Computed values

Calculations on NiTaSi(110) [#216] (4.0 Å thick) with GGA-PBE yield a N(E) within ~0.2 eV of E_F of 1.463 states/eV per atom.
With GGA-PBEsol, we obtain for O substituting for N in Ga2NP [R3m] (1 in 7) a substitutional energy of -1.82 eV.
Calculations on a 2D form of WSTe [#160] (N = 4 layers) with LDA (remark: doubtful) yield an electron work function of 3.22 eV.
With r²SCAN, we obtain for silicon(001) [#12] (d_slab = 11.1 Å, hydrogen termination) a CBM depth below vacuum of 3.83 eV.
Calculations on a 2D form of Bi3SbS2TeSe3 [#8] (N = 2 layers) with rev-vdW-DF2 yield a theoretical band gap of 0.32 eV.
With MACE-MPA-0 (machine-learned potential), we obtain for a neutral Cu vacancy defect in InZn2CuSe4 [#121] (supercell size: 32 atoms, reference: pure elements) a defect formation enthalpy ΔH_f of 0.33 eV.
Calculations on Sb2SSeTe [#160] with MACE-MPA-0+D3(BJ) (machine-learned potential) yield a ΔH_f of -0.23 eV atom⁻¹.
Calculations on neutral Si on the Ti site in TiSi2O6 [#21] (supercell size: 36 atoms, reference: pure elements) with GGA-PBE (remark: doubtful: it includes the strain energy of another functional's geometry) yield a defect formation enthalpy ΔH_f of 0.97 eV.
Calculations on Pt2SSe3 [#8] with r2SCAN+D3(BJ) yield a N(E) within ~0.2 eV of E_F of 0.072 states/eV per atom.
With GGA-PBEsol, we obtain for AuPd(10-10) [#166] (6.5 Å thick) a specific surface energy of 1.62 J m⁻².
With rSCAN, we obtain for a 2D form of PtPBr [#156] (1-layer) (remark: doubtful) an IP of 5.85 eV.
Calculations on the (10-10) surface of Sn3SSe2 [P-3m1] (7.2 Å film) with LAK yield a CBM depth below vacuum of 4.04 eV.